Calculated properties

[r2SCAN] CoCr2O4 [I41/amd, #141], Cu_Co, 1 in every 4 substituted: total spin moment m_s of the cell = 14 Bohr magnetons, maximum site-projected spin moment = 2.829 Bohr magnetons
[r2SCAN] LiLa2FeO6 [R-3, #148], S_O, 8.33% S doping (remark: not the ground state): total spin moment m_s of the cell = 6 Bohr magnetons, maximum site-projected spin moment = 2.476 Bohr magnetons
[EAM (force field)] TiMo6 [Fmmm], (100) surface, 7.8 Å film: specific surface energy = 2.34 J m-2
[SevenNet-l3i5 (machine-learned potential)] PdRh3Ni [Cm, #8]: formation enthalpy = 0.08 eV atom⁻¹
[MS-B86bl] PdNi4Cu4 [I4/mmm, #139], (110) facet, film 10.7 angstroms in thickness: work function Φ = 4.42 eV
[PBEsol] CeCrS3 [Pnma, #62], (010) facet, film 7.4 angstroms in thickness: specific surface energy = 0.91 J m-2
[r²SCAN+SOC] Ca4AuSnN2 [Amm2, #38], (010) facet, film 3.5 angstroms in thickness (remark: doubtful: the cells may differ in a second way, such as a distortion that only some of them made, so their differences needn't come from the stated change): density of states N(E) averaged over approximately E_F ± 0.2 eV = 0.472 states/eV per atom
[rMS-RPBEl] RhCoCuAl3 [C2, #5], Au_Rh, 1 in every 4 substituted: density of states N(E) averaged over approximately E_F ± 0.4 eV = 0.419 states/eV per atom
[HSE06] CaMnRuSi2 [I-4m2, #119]: density of states N(E) averaged over approximately E_F ± 0.2 eV = 0.300 states/eV per atom, spin polarization near the Fermi level = -14.82 %, maximum site-projected spin moment = 3.689 Bohr magnetons
[r2SCAN] NaCl-type UBi: magnetization M = 1.49 Bohr magnetons per atom
[r2SCAN] MgPt7Sb2P2 [C2/m, #12], Sn_Sb, 1 in every 8 substituted: energy of substitution = 0.05 eV
[PBEsol] TaCo2Ni [R-3m, #166]: formation enthalpy = -0.33 eV atom⁻¹
[SevenNet-0 (machine-learned potential)] InGaAl2B2Sb6 [P1]: B_0 = 53 GPa
[LDA] Mo2Rh2Pt5 [C2/m, #12], (100) facet, film 8.2 angstroms in thickness (remark: doubtful: it includes the strain energy of another functional's geometry): specific surface energy = 2.81 J m-2
[PBEsol] NiAs-type SnCu, Sc_Sn, 1 in every 16 substituted: density of states N(E) averaged over approximately E_F ± 0.4 eV = 0.357 states/eV per atom
[HSE06] AgCuAl2Se4 [I-42m], (100) surface, 14.0 Å film: electron affinity χ = 4.81 eV
[BEEF-vdW] YRh2Zn4 [P42/mnm, #136], (100) facet, film 7.4 angstroms in thickness: work function Φ = 4.18 eV
[HSE06] Y2Ti2O5S2 [I4/mmm, #139], (101) facet, film 7.4 angstroms in thickness: IP = 5.54 eV
[rVV10] 4H-SnS2, Cd_Sn, 1 in every 18 substituted: energy of substitution = 1.76 eV
[BEEF-vdW] Hf2ZrS4Se2 [P3m1, #156]: calculated largest E_g near the Fermi energy = 0.655 eV, calculated highest occupied to lowest unoccupied eigenvalue gap = 0.655 eV
[r2SCAN] Sc3SeTeS [C2/c, #15]: average distance d_avg from S to the 6 nearest atoms = 2.619 angstrom, average distance d_avg from Te to the 6 nearest atoms = 2.919 angstrom
[r2SCAN] Ag4Al3 [P1, #1], neutral B_i, 28-atom host supercell, Al-rich regime: defect formation enthalpy ΔH_f = 1.11 eV
[AM05] Sr2Au3Zn4Al [P-4m2, #115], neutral Au_i, 30 atoms/cell: density of states N(E) averaged over approximately E_F ± 0.4 eV = 0.428 states/eV per atom
[PBEsol] Zr2TiGa2 [P4/mbm], (101) surface, 11.6 Å film: magnetization M = 0.07 Bohr magnetons per atom
[r2SCAN] Mn3Rh2Se8 [C2/m, #12], Ru_Rh, 1 in every 4 substituted (remark: not the ground state; doubtful): density of states N(E) averaged over approximately E_F ± 0.4 eV = 0.300 states/eV per atom, spin polarization near the Fermi level = 62.51 %, total spin moment m_s of the cell = 21 Bohr magnetons, maximum site-projected spin moment = 4.463 Bohr magnetons
[MS-B86bl] FeZn2Al4Ga2 [Amm2, #38] (remark: doubtful: it includes the strain energy of another functional's geometry): formation enthalpy = -0.06 eV atom⁻¹
[PET-OMat-S (machine-learned potential)] CsCuBi2S4 [Cmcm, #63]: formation enthalpy = -0.54 eV atom⁻¹
[r2SCAN] In2Ga3AlSb6 [Pm, #6], Mg_Al, 1 in every 4 substituted: a = 7.702 angstrom, lattice parameter b = 4.444 angstrom, lattice constant c = 10.90 angstrom, average distance from the dopant site to its 4 nearest neighbors = 2.758 angstrom, volume change per atom = 0.514 %
[PBEsol] CaLaCuSe2Te [Cmcm], Zn substituting for Cu, 1 in 6: energy of substitution = 0.43 eV
[HISS] Mg5Pt2 [C2/c, #15]: density of states N(E) averaged over approximately E_F ± 0.4 eV = 0.305 states/eV per atom
[PET-OMat-S (machine-learned potential)] ScHfIrCo [F-43m, #216], (110) facet, film 9.0 angstroms in thickness: specific surface energy = 1.62 J m-2
[MS-PBEl] BaMgPdAl [R3m, #160], Pb_Al, 1 in every 8 substituted: density of states N(E) averaged over approximately E_F ± 0.4 eV = 0.682 states/eV per atom